Simulation summary

With HSE06, we obtain for TiGe₂O₆ [#15] a computed E_g of 5.13 eV.

With r2SCAN+rVV10, we obtain for SrCa3Ni [P-1] a computed E_g of 0.00 eV.

With r2SCAN, we obtain for Ni2VGa [I4/mmm] a computed E_g of 0.00 eV.

Calculations on CoGaAl [#62] with r2SCAN yield a computed E_g of 0.00 eV.

With r2SCAN+U, we obtain for Ca16CrMo15O48 [P-1] a computed E_g of 0.92 eV.

As measured, La3NbO7 (phase not stated) has a band gap of 3.9 eV (powder). With G0W0 with spin-orbit coupling, we obtain for La₃NbO₇ [#63] a computed E_g of 4.85 eV.

With HSE06, we obtain for YSc₂N₃ [#12] a computed E_g of 0.97 eV.

Calculations on Li2CdTiO4 [I-42m] with HSE06 yield a computed E_g of 4.53 eV.

Calculations on Ba₂Ag₂Se₃ [#12] with HSE06 yield a computed E_g of 2.05 eV.

With G0W0 with spin-orbit coupling, we obtain for Mg₂CdZnS₄ [#121] a computed E_g of 4.10 eV.

With r2SCAN, we obtain for Ta₃GaSi [#26] a computed E_g of 0.00 eV.

With HSE06, we obtain for Ge₃Te₄ [#19] a computed E_g of 0.30 eV.

With r2SCAN, we obtain for LuCuSn [#186] a computed E_g of 0.00 eV.

Calculations on K₃AsSe₃ [#198] with DD-r2SCANH with spin-orbit coupling yield a computed E_g of 3.83 eV.

In experiments on TiSi (Pnma), the band gap is 0 eV (metallic, no gap). Calculations on titanium monosilicide (TiSi) [#63] with r2SCAN yield a computed E_g of 0.00 eV.

Calculations on Ti₃NbN₄ [#221] with r2SCAN yield a computed E_g of 0.00 eV.